| Compound | Space group | Functional | Remark | E_mix (ref. CoNi2 and PdNi2, both I4/mmm) [meV/atom] |
|---|---|---|---|---|
| CoPdNi4 | P2/m | rMS-RPBEl | doubtful: it includes the strain energy of another functional's geometry | 20.11 |